{"compound": "V + Os system (two neutral atoms in free space)", "system": "lowest potential curve found, separated-atom asymptote set to zero", "method": "scalar-relativistic PBE0", "remark": "not checked against measurements; lacks spin-orbit coupling, which matters here", "V(r = 1.6 Å) [eV]": -0.186, "V(r = 1.8 Å) [eV]": -2.799}
{"compound": "BH3/Rh(211)", "method": "rev-vdW-DF2", "remark": "this method missed its lab check on binding energies", "adsorption free energy in the harmonic approximation at 200 °C and 10 Pa [eV]": -1.58, "adsorption free energy in the harmonic approximation at 300 °C and 10 Pa [eV]": -1.34, "adsorption free energy in the harmonic approximation at 400 °C and 10 Pa [eV]": -1.09}
{"compound": "fluorinated monoclinic HfO2(001), with 7.6 bridging F per nm²", "system": "recoil ejection of HfF from the surface, kick along the outward normal to the group HfF as a whole with ligands that it shared with its neighbours, which has 4 Hf-O, 1 Hf-F and 1 F-Hf bonds to the surface and whose Hf lies 1.13 Å below the highest atom, 1.06 nm² cell at 0 K, one trajectory after a recoil of 14.26 eV", "method": "r2SCAN molecular dynamics", "remark": "may be off, as the trajectory didn't conserve energy well", "largest force drawing HfF back toward the surface [eV/Å]": 6.47, "increase in HfF height at maximum force F_max [angstrom]": 2.15, "angle between the HfF2O velocity and the surface normal at the moment of escape [deg]": 16, "parallel kinetic energy E∥ of HfF2O on clearing the surface [eV]": 0.07, "rovibrational kinetic energy of HfF2O as it clears the surface [eV]": 0.94, "Ek(slab) when the HfF2O gets clear of the surface [eV]": 2.55}
{"compound": "gas-phase reaction InCl2I → InClI + Cl", "method": "r2SCAN-D4//PBE0-D3(BJ)", "remark": "not checked against measurements", "BDE_298 [kJ/mol]": 349.0}